Simulation summary

nickel disilicide (Fm-3m, #225), solute Sb atoms, element-rich limits at μ_i = μ_i(pure element) or where a vacancy formation energy reaches zero, other compounds neglected by r2SCAN meta-GGA (remark: not checked against measurements) -> equilibrium activation energy for diffusion by the interstitial mechanism, relative to its most stable site (Ni-rich limit) 6.22 eV, equilibrium activation energy for diffusion by the interstitial mechanism, relative to its most stable site (Si-rich limit) 6.05 eV